Simulation summary

formula	system	theory	remark	B 1s initial-state CLS vs. defect-free bulk [eV]
h-BN	C-for-N substitution adjacent to a B-on-N antisite, at the measured lattice, charge +1, atom: B with 3 B at 1.55 to 1.90 Å and 1 C at 1.68 Å, part of the defect	r2SCAN ΔSCF	such values missed their lab check, which had only other elements	0.78